Computed values

cesium sodium chromium chloride (Cs₂NaCrCl₆) [P3̄m1] by r²SCAN+U+rVV10 => total magnetic moment per atom 0.0 Bohr magnetons per atom
cesium copper ruthenium chloride (Cs₂CuRuCl₆) [P3̄m1] by r²SCAN+rVV10 => avg. Bader vol. (Cs) 35.0 Å3, avg. Bader vol. (Cu) 11.3 Å3, avg. Bader vol. (Ru) 13.3 Å3, avg. Bader vol. (Cl) 27.0 Å3
yttrium tin telluride (Y₄SnTe₃) [I4/mmm] by r²SCAN+rVV10 => average interband ε₂ between 800 and 2500 nm 5.0
magnesium triflate [R3̄] by HSE06 => theoretical direct band gap 9.03 eV, theoretical band-gap energy (incl. SOC) 8.98 eV
wurtzite-derived Zn₃MoN₄ by r2SCAN => elastic stiffness C44 57.3 GPa, elastic stiffness C55 58.8 GPa, elastic stiffness C66 61.6 GPa
sodium gold scandium telluride (NaAuScTe₃) [Cmcm] by HSE06 => theoretical band gap E_g 0.0 eV
CaAgGa intermetallic [P6̄m2] by r2SCAN => electric field gradient (EFG) V_zz at calcium nuclei -0.41 ×10²¹ V/m², quadrupole asymmetry parameter for calcium 0.00, Ca NQCC (absolute value) 0.403 MHz, highest ν_NQR(Ca) 0.086 MHz, electric field gradient (EFG) V_zz at silver nuclei 14.3 ×10²¹ V/m², quadrupole asymmetry parameter for silver 0.00
La2Ni4PtGe3 [P-4m2] by r2SCAN => number of electrons in occupied 5d states per La atom 2.2, E_F-referenced center of mass of the occupied La 5d partial DOS -2.87 eV, number of electrons in occupied 4f states per La atom 0.2, E_F-referenced center of mass of the occupied La 4f partial DOS -1.97 eV, number of electrons in occupied 3d states per Ni atom 8.9, E_F-referenced center of mass of the occupied Ni 3d partial DOS -1.87 eV
Sc₅Rh₄Cu intermetallic [P4/mmm] by r2SCAN => elastic stiffness C11 236 GPa, elastic stiffness C12 81.6 GPa, elastic stiffness C13 93.1 GPa, elastic stiffness C33 215 GPa, elastic stiffness C44 56.2 GPa, elastic stiffness C66 52.3 GPa
Ta₁₄WIr intermetallic [Cmmm] by r2SCAN => average volume per atom 18 Å³/atom
calcium cadmium germanide (CaCdGe) [P6̄2m] by r2SCAN => CIE 1976 lightness 82, CIELAB a* 1, colour coordinate b* 3, CIELAB chroma 3
TiPtCuIn intermetallic [F4̄3m] by r2SCAN => bare intraband plasma frequency ħω_p 2.42 eV, energy of the lowest plasmon mode 13.55 eV, onset of interband transitions 0.80 eV, percentage of solar radiation absorbed by an opaque slab 48 %, VLT (10 nm film) 30 %, average interband ε₂ between 800 and 2500 nm 26